the aqueous half-reaction [RuF2(OH)2(H2O)2] + e⁻ ⇌ [RuF2(OH)2(H2O)2]⁻ | r2SCAN-D4/SMD//B3LYP-D4 with 12 explicit outer waters (remark: the method's mean absolute error on like measurements is 0.30 V) | standard redox potential (vs. SHE) 0.01 V
single Cu adatom on monolayer h-BN | HSE06+D3(BJ)//r2SCAN+rVV10 (remark: the same calculation in r2SCAN+rVV10 missed its lab check on metal adatoms) | adsorption energy relative to the free atom (negative = bound) -0.244 eV
O-covered Ir(111) (0.25 ML, fcc sites, 2×2), C atom (in C10H9Ru; bonded to H, 2 C and Ru; one of 9 alike) of the adsorbed product of the step RuCp2 → C10H9Ru* + H* (RuCp2 dissociates at a C-H bond of a ring), surface coverage 0.98 nm⁻² | r2SCAN+rVV10 (remark: the product may have lower forms) | bonded C–H distance 1.08 Å | shortest C–C bond length 1.42 Å | largest bond length d(C–C) 1.43 Å | bonded C–Ru distance 2.16 Å | z coordinate relative to the highest non-hydrogen atom of the slab without adsorbate 3.2 Å
the reaction AlH(CH3)2Cl* + Cu* → AlH(CH3)Cl* + Cu(CH3)* on Al-terminated θ-CuAl2(001) | r2SCAN+rVV10//rev-vdW-DF2 (remark: the same calculation in rev-vdW-DF2 missed its lab check; an adsorbate has partly split; the surface itself rearranges; further bonds break past the saddle) | ETS − EIS, with the reactants adsorbed separately as the initial state 0.86 eV
a free-standing (001) film of 6 cation layers cut from monoclinic (P21/c) HfO2, 2×1 cell, bare, doped with 1 La for Hf and 1 interstitial H per 53 Å² cell, dopants in the second cation layer | one-shot HSE06 on r2SCAN+rVV10 orbitals and geometries (remark: the same calculation in r2SCAN+rVV10 missed its lab check; includes a lasting rearrangement of the host; includes a move of the H to the surface) | relative energy of La at this site vs. the film center (negative if more stable here) -0.743 eV per La
bare, unpassivated (100) TiN, Xe atom (bonded to Ti of the surface) of reacted XeF2 (split into Xe (on Ti) and 2 × F (on Ti)), surface coverage 0.86 nm⁻² | RPBE ΔSCF on r2SCAN+rVV10 geometries (remark: its lab check passed, but had no case like this; other products may be lower; the hole is probably overscreened in this small cell) | xenon 3d5/2 electron binding energy below the Fermi level after calibration against a single experimental peak 671.38 eV
parallel bilayer of SnSe2 sliding from AbC AbC to AbC BcA stacking, stacking listed bottom to top, anions in uppercase | optB86b-vdW (remark: not checked against measurements) | lattice constant set equal to that of the freestanding monolayer 3.831 Å
O interstitial in a stack of monoclinic ZrO2(010) between two TiN(001) electrodes, 2.0 angstrom from the electrode's outer atomic plane at interface no. 1, 9.2×10¹³ per square centimetre | r2SCAN (remark: one site in one model; the defect moves or rebonds away from this site; only its sign was checked against measurements) | electron barrier shift (positive for an increase in effective work function) 0.23 eV
porous organosilica glass (SiCOH) with Me/Si = 2/3 (simulation cell: Si27C18O45H54), reaction Si-O + HBr → Si-Br + H-O of one molecule with one Si-O bond, for one representative 1.62 Å Si–O bond, attacked Si coordinated by 4 O, leaving O by 2 Si, Si–O–Si angle 141° | transition-state theory on r2SCAN+rVV10 (remark: not checked against measurements; the glass is a bond-switching model; may be several orders of magnitude too high; rough, as the saddle's unstable mode wasn't resolved; no tunnelling or back reaction) | base-10 logarithm of the unimolecular rate constant in s⁻¹ for reaction of the pre-reactive complex at 25 °C -15.1 | decadic logarithm of the rate in s⁻¹, normalised per bond, with the dissolved molecules in equilibrium with 1 bar of gas at 25 °C -17.1
the transition state of the gas-phase reaction MoH2Cp2 + SiCl(OSiH3)3 → MoH2CpCl + Si(OSiH3)3(cyclo[CHCHCHCHCH]), singlet path; second reactant: a molecular model of a chloride; surface modeled: silica | ωB97X-D3(BJ) | bond-forming Si···C distance 1.92 Å | Mayer bond order (MBO) of the Si–C bond being formed 0.89
bare Cu(111) surface, reaction Ta(NMe2)5 → Ta(NMe2)4* + NMe2* (Ta(NMe2)5 = pentakis(dimethylamido)tantalum) at a full inhibitor layer of acetylacetone (enol) (bound by Hacac → C5H7O2* + ½ H2; 2.7 per nm²), supercell area 1.48 nm², p_gas = 10 Pa | transition-state theory on rev-vdW-DF2//r2SCAN+rVV10 (remark: not checked against measurements; a product has no bond to the surface, and might desorb; an unconfirmed saddle; the inhibitors move aside, over an unknown barrier; the product can fall back, so it assumes a further step that takes 1 s; with estimated vibrations) | log10 of the site-normalized net reaction rate in s⁻¹ at 150 °C, with competing channels neglected -28.7 | log10 of the site-normalized net reaction rate in s⁻¹ at 250 °C, with competing channels neglected -26.1 | log10 of the site-normalized net reaction rate in s⁻¹ at 350 °C, with competing channels neglected -24.3
a 3-atom Sn cluster on monolayer MoS2, unreacted with the surface | r2SCAN+rVV10 (remark: this method missed its lab check) | energy of the heaped or upright form less the flat-lying form 0.47 eV
otherwise H-covered Ge(110), band of the Si-H stretch of SiH2 bonded to C and Ge (2 modes per cell) at the reacting site after the step SiH3CH3(g) → SiH2CH3* + H* (at two bonded surface atoms (bare Ge and bare Ge)), 1.4 nm² cell | r2SCAN+rVV10 (remark: the product may have lower forms) | average length of the bonds undergoing the stretching vibration 1.486 Å | bond-projected interatomic force constant in Cartesian coordinates 16.4 eV/Å²
low-density amorphous structure of InGaZnO4 at 4.75 grams per cubic centimetre, O atom (bonded to 3 In at 2.08 to 2.11 Å), non-defective cell, melt-quench realization 6 | HSE06 on r2SCAN geometries (remark: such values missed their lab check; a learned potential made the glass) | ¹⁷O quadrupole coupling constant (C_Q) 4.42 MHz
Al replacing Ti at the (131) twin boundary in C54-phase TiSi2, substitutional on the Ti sublattice, 1.3 Å from the grain-boundary plane, coverage 1 atom per 0.73 nm², cell with a shortest and c longest | r2SCAN (remark: not checked against measurements) | bulk-to-segregation-site energy difference for the solute, substitutional in bulk TiSi2 as reference (negative = exothermic segregation) -0.22 eV
Gd,Si-codoped m-Hf0.5Zr0.5O2 (P21/c), 12.5% Gd and 6.25% Si per cation site, compensating V_O on 3.12% of O sites, cell and ions relaxed to zero stress, single Hf13Zr13Gd4Si2O62 SQS cell | r2SCAN+rVV10 | effective coordination number (ECN) of Gd 6.7 | average bond length lav of Gd 2.299 Å | effective coordination number (ECN) of Hf 6.5 | average bond length lav of Hf 2.121 Å | effective coordination number (ECN) of Zr 6.2 | average bond length lav of Zr 2.126 Å
gas-phase ligand exchange Rh(Me-amd)(CO)2 + BH3 → RhH(CO)2 + BH2N(C(CH3)(NCH3))(CH3), Me-amd: N,N'-dimethylacetamidinate | ωB97X-D3(BJ) | r(Rh–N) of the reacting bond in the first reactant 2.07 Å | Mayer bond index for the Rh-N bond that reacts in the first reactant 0.93 | Hirshfeld partial charge on the Rh atom of the first reactant 0.22 e | B–H bond length (reacting bond, second reactant) 1.20 Å | Mayer bond index for the B-H bond that reacts in the second reactant 0.98 | Hirshfeld atomic charge q(B) in the second reactant 0.18 e
Cl atom loss from gaseous TaCl5 to form TaCl4 | CCSD(T)//ωB97X-D3(BJ) (remark: not checked against measurements) | bond dissociation energy (BDE) at 0 K 3.60 eV
a free-standing (001) film of 6 cation layers cut from polar orthorhombic (Pca21) HfO2, polar axis c, 1×2 cell, with 2 × (OH⁻ added on the positive face and H⁺ added on the negative face), doped with 1 Ti for Hf per 52 Å² cell, dopants in the outermost cation layer at the polarization's positive face | PBEsol on r2SCAN+rVV10 geometries (remark: not checked against measurements) | dissolution energy of rutile TiO2 with displaced host cations forming monoclinic HfO2 -0.734 eV per Ti
gas-phase dissociative ionization e⁻ + MgMeCl → MgCl⁺ + CH3 + 2 e⁻ | CCSD(T)//ωB97X-D3(BJ) (remark: not checked against measurements) | 0 K thermochemical threshold energy 10.44 eV
otherwise H-terminated Si(110), loss peak (mostly the Si-H stretch of SiH bonded to Ge and two Si) in the infrared difference spectrum (after less before, reacting groups only, field normal to the surface, 20 cm-1 line width) of the step SiH4(g) → SiH3* + H* (at two bonded surface atoms (bare Ge and bare Ge)), computational cell 1.3 nm² in area | r2SCAN+rVV10 (remark: the product may have lower forms) | harmonic normal-mode frequency 2128 cm⁻¹
gadolinium and tantalum co-doped ZrO2, antipolar orthorhombic phase (Pbca), at 12.5% and 12.5% of cation sites, respectively, cell and ions relaxed to zero stress, single Zr24Gd4Ta4O64 SQS cell | HSE06 on r2SCAN+rVV10 geometries (remark: not checked against measurements; 4f levels left out) | shift of the highest occupied level from its position in the polar Pca2_1 phase, using anion alignment -0.01 eV | CBO with respect to the polar Pca21 phase, aligned at the anions -0.19 eV
a-Ga2O3, O atom (bonded to 3 Ga; 3.01 Å from the defect) at an O vacancy holding one H (charge -1; as H on metal; the missing O was bonded to 3 Ga; nearest metals Ga at 1.6 Å, Ga at 1.6 Å, Ga at 2.1 Å, Ga at 3.3 Å and Ga at 3.4 Å) | HSE06 on r2SCAN geometries (remark: such values missed their lab check; a learned potential made the glass; metals trap two of the electrons, and in HSE06 such forms are almost never as stable as charge +1) | ¹⁷O quadrupole coupling constant (C_Q) 4.46 MHz
the gas-phase reaction Hf(vinyl)4 → HfH(vinyl)3 + C2H2 | PBE0-D3(BJ)//ωB97M-V (remark: not checked against measurements; the saddle lies below the separated products) | enthalpy of activation, ΔH‡, at T = 298 K for one step 179.3 kJ mol⁻¹